Calculated properties

formula  symmetry  system  functional  remark  electron affinity [eV]
InGaO3 (0001)  R-3  film thickness 14.3 Å  PBE  -  4.57
SnSiO4  I-4  (100) surface, 7.9 Å film  PBE+D3(BJ)  -  5.44
HfZrO4 (001)  P21  film thickness 5.3 Å  PBE  -  1.73
ZrTiN2Cl2  Pmm2  2D slab, 2-layer  PBE  doubtful  5.42
BaSrNF  R3m  (11-20) surface, 7.7 Å film  HSE06@PBE  -  1.33
Cs2HfCl6  Fm-3m  (111) surface, 11.9 Å film  PBEsol  -  2.64
NbVO5 (010)  Cm  film thickness 9.2 Å  PBE  -  5.13
InGaP2 (100)  Pmn21  film thickness 4.0 Å  PBEsol  -  3.76